Calculated properties

When NH3* + O* → NH2* + OH* on the Mo/N-terminated β-Mo2N(001) surface is calculated with harmonic transition-state theory on optB88-vdW//rev-vdW-DF2 (remark: the same calculation in rev-vdW-DF2 missed its lab check on barriers), the log10 of the backward rate constant in s⁻¹ (300 °C, per site at unit coverages) is 12.8.

We ran harmonic transition-state theory on RPBE//rev-vdW-DF2 on the reaction Si2H6* → SiH3SiH2* + H* on Ru(0001) precovered with 1.9 acac per nm² (1.59 nm² cell, acac: acetylacetonate) (remark: an adsorbate has partly split; an adsorbed state may be short-lived) and found that its log10 of the backward rate constant in s⁻¹ (300 °C, per site at unit coverages) is 10.8.

We ran harmonic transition-state theory on r2SCAN+rVV10//rev-vdW-DF2 on the reaction SiI* + H* → HI* + Si* on Si-terminated tetragonal MoSi2(112) precovered with 7.3 Si per nm² (simulation cell of 1.24 nm² in the surface plane) (remark: the same calculation in rev-vdW-DF2 missed its lab check on clean surfaces' barriers; an adsorbed state may be short-lived; the surface itself rearranges; the layer rearranges into a lower form than its reference; the search may have missed a lower arrangement of the layer; only an estimate, as no saddle converged) and found that its log10 of the backward rate constant in s⁻¹ (300 °C, per site at unit coverages) is 0.9.

We ran harmonic transition-state theory on RPBE//rev-vdW-DF2 on the reaction Mo((CH3)3CN)2(N(CH3)2)* → Mo((CH3)3CN)(N(CH3)2)* + (CH3)3CN* on Mo(321) (remark: a ligand is bound by another atom than usual) and found that its log10 of the backward rate constant in s⁻¹ (300 °C, per site at unit coverages) is -4.4.

When *HCOOH + *F → *HCOO + *HF on Rh(111) is calculated with harmonic transition-state theory on rev-vdW-DF2 (remark: this method missed its lab check on barriers; a lower minimum than the products' lies just after the saddle), the log10 of the backward rate constant in s⁻¹ (300 °C, per site at unit coverages) is 8.2.

When the reaction NbH3Cp2* → NbH3(Cp)* + (Cp)* on Si-terminated NbSi2(10-12) is calculated with harmonic transition-state theory on r2SCAN+rVV10//rev-vdW-DF2 (remark: the same calculation in rev-vdW-DF2 missed its lab check on barriers; the surface itself rearranges), the log10 of the backward rate constant in s⁻¹ (300 °C, per site at unit coverages) is -5.1.

We ran harmonic transition-state theory on RPBE//rev-vdW-DF2 on Al(CH3)_ads + H_ads → Al_ads + CH4_ads on aluminum-terminated Al3Ta(110) and found that its log10 of the backward rate constant in s⁻¹ (300 °C, per site at unit coverages) is -6.9.

We ran harmonic transition-state theory on rev-vdW-DF2 on the reaction AlH2(N(CH3)3)* → AlH(N(CH3)3)* + H* on Ir(111) (remark: this method missed its lab check on barriers; a bond is so stretched that an adsorbate may be little more than its pieces) and found that its log10 of the backward rate constant in s⁻¹ (300 °C, per site at unit coverages) is 12.1.